Simulation summary

Within r2SCAN meta-GGA, an isolated Al solute atom in BiTi8O7 (bismuth titanium oxide) [Cmmm] (remark: it replaces Bi) is found to have a heat of solution at saturation of -0.40 eV and a change of volume of -7.3 Å³ per solute atom.
Within r2SCAN meta-GGA, an isolated Ga solute atom in Ti2Ge3Si [Pmma] (remark: it replaces Si) is found to have a heat of solution at saturation of -0.44 eV and a change of volume of 1.2 Å³ per solute atom.
Within r2SCAN meta-GGA, an isolated Te solute atom in dicobalt nitride [Pnnm] (remark: it replaces Co) is found to have a heat of solution at saturation of 4.62 eV and a change of volume of 15.9 Å³ per solute atom.
An isolated Cu solute atom in isoferroplatinum (FePt3) was studied in r2SCAN meta-GGA (remark: it replaces Fe), where its heat of solution at saturation equals 0.06 eV and its change of volume equals -1.1 Å³ per solute atom.
A dilute B-for-Si substitution (B(Si)) in palladium silicide [P-62m] was studied in r2SCAN meta-GGA, where its heat of solution at saturation equals 0.57 eV and its change of volume equals -7.6 Å³ per solute atom.
A dilute Mn solute in YPd5Al2 [I4/mmm] was studied in r2SCAN meta-GGA (remark: it replaces Al), where its heat of solution at saturation equals 0.26 eV, its change of volume equals 1.8 Å³ per solute atom and its solute moment equals 4.1 μB.
Within r2SCAN meta-GGA, a dilute Sb solute in Nb4AlC3 [P63/mmc] (remark: it replaces Al) is found to have a heat of solution at saturation of 0.62 eV and a change of volume of 3.8 Å³ per solute atom.
A dilute Ni solute in TiAl3 [I4/mmm] was studied in r2SCAN meta-GGA (remark: it replaces Al), where its heat of solution at saturation equals 0.52 eV and its change of volume equals -5.8 Å³ per solute atom.
An isolated Au solute atom in CaPtAl intermetallic [Pnma] was studied in r2SCAN meta-GGA (remark: it replaces Pt), where its heat of solution at saturation equals 0.10 eV and its change of volume equals 4.5 Å³ per solute atom.
Within r2SCAN meta-GGA, a dilute C-for-Si substitution (C(Si)) in pentatitanium trisilicide [P63/mcm] is found to have a heat of solution at saturation of 2.12 eV and a change of volume of -10.7 Å³ per solute atom.
An isolated Hf solute atom in TiCoAs (titanium cobalt arsenide) [Pnma] was studied in r2SCAN meta-GGA (remark: it replaces Ti), where its heat of solution at saturation equals 0.24 eV and its change of volume equals 4.4 Å³ per solute atom.
Within r²SCAN+rVV10, an isolated Sr solute atom in Td-tantalum iridium telluride (remark: it replaces Te) is found to have a heat of solution at saturation of 2.15 eV and a change of volume of -1.6 Å³ per solute atom.